First-principles data

According to PBEsol, the band of the antisymmetric Ru-C stretch of CH bonded to two C and Ru (mixed with the skeletal bend at Ru bonded to 10 C; skeletal bend at C bonded to three C and Ru; the higher in wavenumber of 2 such; one mode per cell) at the reacting site after the step Ru(EtCp)2 → C14H17Ru* + H* (Ru(EtCp)2 dissociates at a C-H bond of an ethyl's CH3) on (2×2)-O/Ir(111), 0.25 ML in fcc hollow sites (computational cell 1.0 nm² in area) (remark: not checked against measurements; the product may have lower forms) has an infrared intensity (per cell, field normal to the surface) of 1.6 km/mol. According to LDA, a bilayer of PtSSe (Se-Pt-S from the bottom) on GaS sliding from AbbA BaC to AbbA CbA stacking (site order bottom to top, uppercase = anion, coherently strained layers) (remark: not checked against measurements) has a lattice constant of 3.562 Å, a change in the electrostatic potential step (vacuum above minus below) of -87.9 mV, a switchable 2D polarization (half the magnitude of the change in the vertical dipole per area) of 0.389 pC/m, a sliding barrier (out of AbbA BaC stacking) of 16.44 meV per unit cell, a sliding barrier per area (out of AbbA BaC stacking) of 1.496 meV/Å² and a sliding barrier (out of AbbA CbA stacking) of 12.54 meV per unit cell. At the r²SCAN on HSE06 geometries level, interstitial H adjacent to Y on the Zr site (H_i–Y_Zr) in ZrSiO4 (space group I4_1/amd) (charge -1, spin 1/2, about C1 symmetry, nucleus: O with 1 Si at 1.61 Å and 2 Zr at 2.16 to 2.20 Å, 2.16 Å from the atom with the most spin) (remark: this charge is never the stable one; in a test radical the isotropic part was over 25% off the all-electron value) shows an isotropic ¹⁷O hyperfine coupling a of 1.55 MHz and an axial ¹⁷O hyperfine coupling b (A∥ = a + 2b) of -1.43 MHz. At the PBEsol on r²SCAN geometries level, lithium interstitial in amorphous Ta39Al14N47 (initial guess: largest voids, structure relaxed, mean across sites) (remark: not checked against measurements; a learned potential made the glass) shows a solution energy (against bulk Li) of -0.43 eV. According to r²SCAN ΔSCF, Pd on Mg's site in MgO (space group Fm-3m) (charge +2, atom: O with 1 Pd at 2.03 Å and 5 Mg at 2.14 to 2.25 Å, 2.0 Å from the defect) (remark: such values missed their lab check; less sure, as charge may have moved towards the hole) has a core-level O 1s binding-energy shift (relative to the perfect crystal) of 1.44 eV and a final-state (screening) part of the O 1s shift (relative to the perfect crystal) of -0.79 eV. According to rev-vdW-DF2, an ordered monolayer of the sulfonic acid C10H5F17O3S (R-SO3H → RSO3* + ½ H2, R = 1H,1H,2H,2H-perfluorodecyl) on pristine Au(111) (1-molecule cell, 2.75 molecules/nm²) (remark: without the herringbone reconstruction) has a number of gauche bonds in the tails of 0 per cell, a mean number of bonds to the surface of 2 per molecule and a mean bond length from the molecule's O to the surface's Au of 2.33 Å. At the RPBE level, interfacial diffusion of Re along the Ti-terminated Rh(111)–TiN(111) coincidence boundary (16:13 lattice match, 13.9° rotation, strains of -0.4% and -0.4% in TiN) (remark: the same calculation in r2SCAN missed its lab check; an idealized interface) shows an energy of the substitutional Re above the most stable state of Re there of 0.00 eV. According to HSE06, Nb on W's site beside P on S's site in free-standing monolayer 2H-WS2 (remark: such values missed their lab check) has a transition level above valence band (0/-1) of 0.67 eV, a transition level below conduction band (0/-1) of 1.70 eV, a transition level relative to the vacuum level (0/-1) of -5.45 eV, a transition level above valence band (-1/-2) of 1.87 eV, a transition level below conduction band (-1/-2) of 0.49 eV and a transition level relative to the vacuum level (-1/-2) of -4.24 eV. According to HSE06 on r²SCAN geometries, an O atom (bonded to 1 In and 2 Ga; 2.84 Å from the defect) at an O vacancy holding one H (charge -1; as H on metal; the missing O was bonded to 1 In, 2 Ga and 1 Zn; nearest metals Ga at 1.6 Å, Ga at 1.8 Å, Zn at 2.5 Å, In at 2.8 Å and Ga at 3.3 Å) in amorphous mixed oxide of indium, gallium and zinc in the atomic proportions 2:3:1 (remark: such values missed their lab check; a learned potential made the glass; metals trap two of the electrons, and in HSE06 such forms are almost never as stable as charge +1) has a quadrupole coupling C_Q of ¹⁷O of 5.18 MHz. At the PBEsol ΔSCF on HSE06 geometries level, an Al atom (bonded to 5 O at 1.76 to 2.04 Å; 2.2 Å from the defect's centre; 2.5 Å into the amorphous Al2O3 from the interface) at an O vacancy (charge +2; 1.9 Å into the amorphous Al2O3 from the interface) in a stack of amorphous InGa3Zn2O8 with an amorphous Al2O3 overlayer (remark: atoms' shifts narrowly missed their lab check; one small model of the interface; the frozen core made Al's shifts 12% off in test molecules) shows a core-level Al 2p binding-energy shift (relative to the mean line inside the amorphous Al2O3 without the defect) of 1.29 eV, an initial-state part of the Al 2p shift (relative to the mean line inside the amorphous Al2O3 without the defect) of 1.39 eV and a final-state (screening) part of the Al 2p shift (relative to the mean line inside the amorphous Al2O3 without the defect) of -0.10 eV. According to r2SCAN, N diffusion along the coincidence interface of Ru(0001) with TiN(001) (matched at 16:11 surface cells, rotated by 4.3°, TiN strained by 3.1% and -0.2%) (remark: this method missed its lab check; an idealized interface) has an energy of the substitutional N above the most stable state of N there of 0.14 eV and an energy of the interstitial N above the most stable state of N there of 0.00 eV. According to BEEF-vdW on rev-vdW-DF2 geometries, an ordered monolayer of the phosphonic acid C12H27O3P (R-PO(OH)2 → RPO3H* + ½ H2, R = dodecyl) on pristine Al(111) (1-molecule cell, 3.63 molecules/nm²) (remark: not checked against measurements) has a work function of the uncoated surface of 4.29 eV. According to r2SCAN, the O atom (of those within 4 Å) whose 1s level changes most at interstitial H (charge -1) in amorphous InGaZnO4 of low density (5.53 g/cm³) (remark: such values missed their lab check; a learned potential made the glass; some sites include a lasting rearrangement of the glass; most sites probably have a lower form) has a size of the quadrupole coupling C_Q of ¹⁷O (mean over 32 sites) of 3.67 MHz, a size of the quadrupole coupling C_Q of ¹⁷O (lowest of 32 sites) of 0.56 MHz, a size of the quadrupole coupling C_Q of ¹⁷O (highest of 32 sites) of 6.37 MHz and a scatter (1σ) of the size of the quadrupole coupling C_Q of ¹⁷O (over 32 sites) of 1.41 MHz. According to rev-vdW-DF2, Al(CH3)2 adsorbed on Al-terminated Al3Ti(110) precovered with 3.6 CH3CH(CH3)O per nm² (1.4 nm² cell) (remark: the layer rearranges into a higher form than its reference, and a lower one may exist; an adsorbed state may be short-lived) has a shortest bond from adsorbate Al to surface Al of 2.87 Å, a shortest bond from adsorbate Al to surface Ti of 3.12 Å, a Al-C bond length within the adsorbate of 2.00 Å and a longest C-H bond length within the adsorbate of 1.11 Å. According to ωB97M-V/SMD//B3LYP-D4, the aqueous cleavage of the Si-O bond of Si(OSiH3)2(O⁻)-OSiH3 (a cluster model of SiO2 in an alkali) by H3PO4 (3 further explicit waters, etchant at 1 mol/L, associative path) (remark: this method missed its lab check) has a gas-phase electronic part of the Gibbs energy barrier at 25 °C of 34.2 kJ/mol, a continuum solvation part of the Gibbs energy barrier at 25 °C of 11.2 kJ/mol, a zero-point part of the Gibbs energy barrier at 25 °C of 0.6 kJ/mol, a thermal enthalpy part of the Gibbs energy barrier at 25 °C of -3.9 kJ/mol and an entropic (-TΔS) part of the Gibbs energy barrier at 25 °C of 11.5 kJ/mol. According to r2SCAN, La on Zr's site next to Y on Hf's site in HfZrO4 (space group Pc) (polar orthorhombic phase, Hf and Zr in alternate (001) planes, charge 0) (remark: such values missed their lab check) has an initial-state O 1s binding-energy shift from the perfect crystal (one atom 1.3 Å from the defect's centre) of -0.43 eV, an initial-state O 1s binding-energy shift from the perfect crystal (one atom 1.6 Å from the defect's centre) of 0.14 eV, an initial-state O 1s binding-energy shift from the perfect crystal (one atom 2.6 Å from the defect's centre) of -0.35 eV, an initial-state O 1s binding-energy shift from the perfect crystal (one atom 2.8 Å from the defect's centre) of -0.24 eV, an initial-state O 1s binding-energy shift from the perfect crystal (one atom 2.9 Å from the defect's centre) of -0.19 eV and an initial-state O 1s binding-energy shift from the perfect crystal (one atom 3.0 Å from the defect's centre) of -0.20 eV. According to HSE06-D3(BJ)//r²SCAN+rVV10, the reaction Cr* + CH3COOH(g) → Cr(CH3COO)* + H* (on O) at a top Cr atom (originally bonded to 5 O) on Cr2O3(01-12) at zero adsorbate coverage (periodic surface cell, 1.32 nm² in area) (remark: not checked against measurements) has a reaction energy of the ligand's uptake of -2.64 eV. At the r²SCAN+rVV10 level, the etch step (*Cl)2(*O)2(*OH)3YCl → the surface without it + YCl3(g) (YCl3 leaving; once the site has reacted with 3 HCl) on bare bixbyite Y2O3(111) (1.94 nm² cell) (remark: not checked against measurements) shows a reaction energy (to the separated products) of 5.58 eV and a desorption energy of the gaseous product of 3.88 eV. According to a collision-limit estimate on CCSD(T)//PBE0-D3(BJ), the gas-phase reaction SiH3(Me-amd) → SiH3 + Me-amd (Me-amd: N,N'-dimethylacetamidinato) (remark: not checked against measurements; the program warned about an electronic state) has a log10 of an upper bound on the high-pressure rate constant in s⁻¹ (200 °C) of -23.4, a log10 of an upper bound on the high-pressure rate constant in s⁻¹ (300 °C) of -16.0 and a log10 of an upper bound on the high-pressure rate constant in s⁻¹ (400 °C) of -10.8. According to PBEsol on HSE06 geometries, Zr on Al's site next to Zr on Al's site in wurtzite AlN (space group P63mc) (charge +1, spin 1/2, about Cs symmetry, nucleus: Zr with 4 N at 2.04 to 2.09 Å, part of the defect and with the most spin, mean of 2 alike) has a net spin on the atom (in its Voronoi cell) of 0.281 electrons. At the optB88-vdW on rev-vdW-DF2 geometries level, an ordered monolayer of the phosphonic acid C11H23O3P (R-PO(OH)2 → RPO3H* + ½ H2, R = undec-10-enyl) on pristine Ag(111) (1-molecule cell, 3.47 molecules/nm²) (remark: this kind of calculation missed its lab check; such changes were mostly too negative; noisy by about 0.05 eV) shows a change in work function on coating of -0.35 eV. According to harmonic transition-state theory on rev-vdW-DF2, MoOI2(ads) → MoOI(ads) + I(ads) on tetragonal MoSi2(110) (Mo/Si termination) (remark: this method missed its lab check on barriers; the saddle has no imaginary mode on a rigid slab) has a log10 of the forward rate constant in s⁻¹ (200 °C) of 7.8, a log10 of the forward rate constant in s⁻¹ (300 °C) of 8.7, a log10 of the forward rate constant in s⁻¹ (400 °C) of 9.2 and a log10 of the backward rate constant in s⁻¹ (300 °C, per site at unit coverages) of 11.1. According to HSE06 on r²SCAN geometries, an O atom (bonded to 2 In and 1 Ga; to 2 In, 1 Ga and 1 Zn without the defect; 3.07 Å from the defect) at interstitial H (charge -1; as H on metal; nearest metals Zn at 1.7 Å, Zn at 1.7 Å, In at 3.2 Å, In at 3.2 Å and Zn at 3.5 Å) in amorphous mixed oxide of indium, gallium and zinc in the atomic proportions 2:1:2 (remark: such values missed their lab check; a learned potential made the glass; usually not the lowest form at this charge) has a quadrupole coupling C_Q of ¹⁷O of 2.40 MHz. According to LAK ΔSCF on r²SCAN geometries, an O atom (neighbours Ga at 1.85 Å (which has 5 O), Ga at 1.85 Å (5 O), In at 2.07 Å (5 O); 3.45 Å from the defect) at interstitial H (charge -1; as H on metal; nearest metals In at 1.8 Å, Ga at 2.2 Å, Ga at 2.5 Å, Ga at 2.7 Å and In at 2.8 Å) in amorphous mixed oxide of indium, gallium and zinc in the atomic proportions 1:4:1 (remark: not checked against measurements; a learned potential made the glass; usually not the lowest form at this charge; includes a lasting rearrangement of the glass; without the cell's charged background, about 0.2 eV higher per unit of positive charge) has a core-level O 1s binding-energy shift (relative to its element's mean in the defect-free film) of -0.15 eV.